First-principles data

Calculations on V₁₁As₁₂ (space group No. 148) with r2SCAN yield a bulk modulus of 103 GPa.

With r2SCAN, we obtain for BeNiCr2O5 (space group Pbam) a bulk modulus of 208 GPa.

Calculations on MnTiO4 (space group I41md) with r²SCAN+U yield a bulk modulus of 236 GPa.

With r²SCAN+rVV10, we obtain for YCuTeS (space group No. 14) a bulk modulus of 73 GPa.

With r2SCAN, we obtain for LiNiCr₄S₈ (space group No. 216) a bulk modulus of 81 GPa.

Calculations on MgZn2O3 (space group Immm) with r2SCAN yield a bulk modulus of 183 GPa.

With r²SCAN+U, we obtain for Li₂NiO₂ (space group No. 36) a bulk modulus of 108 GPa.

With r²SCAN+U, we obtain for Cs₂Ni₂Mo₃O₁₂ (space group No. 198) a bulk modulus of 50 GPa.

Calculations on rutile TaO₂ (space group No. 136) with r2SCAN yield a bulk modulus of 274 GPa.

With r2SCAN, we obtain for BiOF (space group No. 82) a bulk modulus of 27 GPa.

With r²SCAN+U+rVV10, we obtain for CuO (space group C2/c) a bulk modulus of 164 GPa.

Calculations on rocksalt LaO with r2SCAN yield a bulk modulus of 135 GPa.